Calculated properties

DFT (r2SCAN) predicts that LaCuP (space group I4_1md) has a calculated E_gap of 0.00 eV.
r2SCAN+rVV10 gives WTe2 (space group C2/m) a volume per atom of 26.5 Å3/atom.
DFT (PBEsol) predicts that V4GaSnC2 (space group P-6m2) has a volume per atom of 12.3 Å3/atom.
hybrid DFT (HSE06) gives Ta2NbSn2 (space group P4/mbm) (remark: without LO-TO splitting) a top zone-centre optical mode of 256 cm^-1.
DFT (r2SCAN) predicts that Ga4P2AsSb (space group I-4) has a hole conductivity effective mass (directional harmonic mean) of 0.201 m₀, a G_VRH of 48.40 GPa, a polycrystalline Young's modulus (Hill) of 118.8 GPa, a stiffness matrix element C11 of 118.6 GPa and a stiffness matrix element C12 of 48.76 GPa.
HISS gives Hf4N (space group Cmmm) a volume per atom of 18.6 Å3/atom.
HSEsol+SOC gives YZrIr2Al (space group I-4m2) a calculated E_gap of 0.00 eV.
optB86b-vdW gives BaInAu2Zn (space group I-4m2) a volume per atom of 24.5 Å3/atom.
PET-OMat-S (machine-learned potential) predicts that rock-salt CaTe (space group Fm-3m) (-3.6% biaxial strain in the (001) plane, other dimensions held) has an energy difference ΔE with respect to the unstrained lattice of 29.30 meV per atom and a ⟨σ∥⟩ (tension positive) of -4.361 GPa.
DFT (PBEsol) predicts that PdAuZn (space group Cm) (under biaxial strain of -2.25% in the (001) plane) (remark: without LO-TO splitting) has a top zone-centre optical mode of 209 cm^-1.
MACE-MPA-0+D3(BJ) (machine-learned potential) gives Ca3ZnN2O (space group P4/mmm) a heat of formation of -1.50 eV per atom.
r2SCAN+D3(BJ) gives RhAlCl6 (space group C2) (remark: without LO-TO splitting) a top zone-centre optical mode of 384 cm^-1.
MACE-MPA-0+D3(BJ) (machine-learned potential) predicts that Cu2Bi2O2SSe (space group P4mm) (+1.2% strain applied along the [001] axis) has an energy difference ΔE with respect to the unstrained lattice of 0.505 meV per atom and a uniaxial stress σ (positive in tension) of 0.817 GPa.
DFT (PBEsol) gives CsBrI2 (space group R-3m) a heat of formation of -1.02 eV per atom.
PET-OMAD-S (machine-learned potential) gives Ca2La2AlGa3Si4 (space group Cm) an isotropic aggregate VS of 2.990 km/s and a θD^el of 354.2 K.
vdW-DF2 predicts that cubic double perovskite Sr2AlNbO6 has a calculated E_gap of 2.82 eV.
hybrid DFT (HSE06) predicts that In4Ga2As3Sb3 (space group P3m1) (remark: doubtful: it includes the strain energy of another functional's geometry) has a heat of formation of -0.24 eV per atom.
DFT (r2SCAN) predicts that Mg6SO3Se2 (space group P1) (under biaxial strain of +3% in the (100) plane) has a volume per atom of 18.0 Å3/atom.
PET-OMAD-S (machine-learned potential) gives Lu3Ag2Al (space group P-3m1) a volume per atom of 21.6 Å3/atom.
WC predicts that La2SbTe (space group R-3m) has a mean density of states in a window of roughly ±0.2 eV centred on EF of 0.500 states/eV per atom and an avg. Fermi velocity vF of 5.476 10⁵ m/s.
WC gives MnRh (space group Pmma) (remark: not the ground state; doubtful) a mean density of states in a window of roughly ±0.2 eV centred on EF of 0.973 states/eV per atom and an avg. Fermi velocity vF of 3.471 10⁵ m/s.
PET-OMat-S (machine-learned potential) predicts that MgLaAuGa (space group F-43m) has a G_VRH of 11.19 GPa, a polycrystalline Young's modulus (Hill) of 31.62 GPa, a stiffness matrix element C11 of 82.07 GPa, a stiffness matrix element C12 of 49.79 GPa, a stiffness matrix element C44 of 8.72 GPa and a Poisson's ratio νH in the Hill approximation of 0.413.
WC gives CaZnGe (space group P4/nmm) a mean density of states in a window of roughly ±0.2 eV centred on EF of 0.174 states/eV per atom.
DFT (r2SCAN) gives Li2Ca2Br5Cl (space group P1) an average electronic part of the relative permittivity of 3.021 and a n∞ (orientational average) of 1.738.
LDA+SOC gives CdAlInS4 (space group I-4) (remark: doubtful: it includes the strain energy of another functional's geometry) a heat of formation of -0.75 eV per atom.
rVV10 gives AgNCO (space group P21/m) (+1% biaxial strain in the (001) plane) a lowest ω_opt(Γ) (< 0 if imaginary) of 38.63 cm^-1.
SevenNet-0 (machine-learned potential) predicts that MnRuNiAl (space group F-43m) (+2.25% strain along the [001] axis, no transverse cell relaxation) (remark: without LO-TO splitting) has a top zone-centre optical mode of 271 cm^-1.
DFT (r2SCAN) predicts that Cd2MgCaSe4 (space group P2/m) has a Cd-site bond length averaged over the 6 nearest neighbours of 2.849 angstrom.
DFT (PBEsol) gives YPtAs (space group P-6m2) a ρ0λ averaged over transport directions of 17.59 10⁻¹⁶ Ω m², a product of resistivity and electron mean free path in the ab plane of 22.62 10⁻¹⁶ Ω m², a ρ0λ along c of 12.17 10⁻¹⁶ Ω m², a Poisson's ratio νH in the Hill approximation of 0.328, a vL (polycrystal) of 4.283 km/s and an isotropic aggregate VS of 2.166 km/s.
EAM (force field) predicts that Ti2MoCu (space group Fm-3m) has a volume per atom of 15.9 Å3/atom.
PBE0 predicts that Ge2BiSbTe5 (space group R3m) (remark: doubtful) has a calculated E_gap of 0.84 eV.
hybrid DFT (HSE06) predicts that TaIr2Cu (space group I4/mmm) (+1.6% biaxial strain parallel to (001), zero out-of-plane strain) (remark: without LO-TO splitting) has a top zone-centre optical mode of 198 cm^-1.